Sn6Ru4Sc (I-42m) by PET-OMAD-S (machine-learned potential) → average volume per atom 20 Å^3/atom
tetragonal Pb3O4 by HISS → computed largest eigenvalue gap in the neighborhood of the Fermi level 2.683 eV, computed electronic gap between occupied and empty levels 2.683 eV [lab value: band gap = 2.14 eV (red lead)]
Hf3Pd5 (P4/mmm), Zn substituting for Pd (site 2 of 3), 1 in 20 by DFT-r2SCAN → density of states N(E) averaged over approximately EF ± 0.4 eV 0.495 states/eV per atom
UFe2CSi (Cmcm), (100) surface, 3.7 Å film by DFT-r2SCAN (remark: doubtful) → WF 4.7 eV
L21 Co2MnGe by DFT-r2SCAN → density of states N(E) averaged over approximately EF ± 0.4 eV 0.350 states/eV per atom, spin polarization ratio near the Fermi energy 65.13 %, maximum spin magnetic moment on a single atom 3.227 μB [lab value: ordered moment = 3.61 μB (for Mn, spin moment, neutron scattering)]
Zn2NI (Pnma), Te at the I position (Te_I), 1 in 8 by PBEsol+D3(BJ) → total magnetization of the cell 1 μB, maximum spin magnetic moment on a single atom 0.521 μB
ZrMgSe2 (P6_3/mmc) by r²SCAN+D3(BJ)+SOC (remark: doubtful: it includes the strain energy of another functional's geometry) → heat of formation -1.5 eV atom⁻¹
VRbP2S7 (C2), Br at the S position (Br_S) (site 2 of 4), 1 in 28 by DFT-HSE06 → substitutional energy 0.5 eV
Ga3Zn4Ba2Ge (C222), Hg at the Ga position (Hg_Ga) (5-fold site), 1 in 9 by DFT-r2SCAN → cell parameter a 6.372 Å, b lattice parameter 6.378 Å, c 10.91 Å, average distance from the dopant site to its 5 nearest neighbors 2.845 Å, per-atom volume change ΔV/V0 1.254 %
Zr5Co2Ga (I4/mcm), Sn substituting for Ga, 1 in 4 by r²SCAN+rVV10 → substitutional energy -0.1 eV
Zn5Cu4Rh (P4/mmm), (110) slab, 6.3 Å film by BEEF-vdW → density of states N(E) averaged over approximately EF ± 0.2 eV 0.360 states/eV per atom
Ti3Al (P63/mmc), As substituting for Ti, 1 in 18 by DFT-HSE06 → computed electronic gap between occupied and empty levels 0.000 eV
AgKC2 (P4/mmm), Cd at the Ag position (Cd_Ag), 1 in 8 by DFT-HSE06 → computed largest eigenvalue gap in the neighborhood of the Fermi level 3.067 eV, computed electronic gap between occupied and empty levels 0.000 eV
SrNiCuSi (P-6m2), (11-20) surface, 8.1 Å film by HISS → WF 3.4 eV
Cu2GeS3 (Imm2), Si at the Cu position (Si_Cu), 1 in 10 by DFT-r2SCAN → density of states N(E) averaged over approximately EF ± 0.4 eV 0.167 states/eV per atom
Sn3Pd2Sr3 (C2/m), (010) slab, 7.0 Å film by PET-MAD-S 1.6 (machine-learned potential) → surface energy per unit area 1.0 J/m²
ZrTiWSi2 (Cmmm) by HSE03 → computed bandgap energy 0.0 eV
ScAuZnAl, (110) film, about 9 Å thick by HISS+SOC → density of states N(E) averaged over approximately EF ± 0.2 eV 0.311 states/eV per atom
La5Rh2Bi (Fmmm), Pb substituting for Bi, 1 in 4 by DFT-r2SCAN → c 14.09 Å, average distance from the dopant site to its 10 nearest neighbors 3.487 Å, per-atom volume change ΔV/V0 -0.088 %
FeLa2LiO6 (R-3), Lu at the La position (Lu_La), 1 in 8 by DFT-PBEsol (remark: not the ground state) → substitutional energy 0.8 eV
Sn6Au3Ni2Co (C2/m) by r²SCAN+rVV10 → density of states N(E) averaged over approximately EF ± 0.4 eV 0.455 states/eV per atom
Ca5Mg4Al (P4/mmm), (101) surface, 7.6 Å film by MS0 (remark: doubtful) → density of states N(E) averaged over approximately EF ± 0.2 eV 0.793 states/eV per atom
BaH2O7Br2 (C2/c) by OFR2 → heat of formation -0.8 eV atom⁻¹ [lab value: formation enthalpy = -243.84 kcal/mol (298 K)]
tavorite-type NiLiSO4F by B1WC → computed largest eigenvalue gap in the neighborhood of the Fermi level 4.488 eV, computed electronic gap between occupied and empty levels 4.488 eV, maximum spin magnetic moment on a single atom 1.735 μB